First-principles data

We ran the study of doping limits (r²SCAN, against HSE06's band edges) on Mo4Sr7O19 (C2/m, monoclinic) and found that its depth of the n-type pinning level below the bottom of the conduction band is -0.60 eV.

We ran r2SCAN on Ga2Cu2Se3S (C2, monoclinic) and found that its mass per unit volume is 5.30 g/cc, its ΔE vs. competing phases is 4 meV atom⁻¹ and its cohesive energy Ec is 3.61 eV/atom.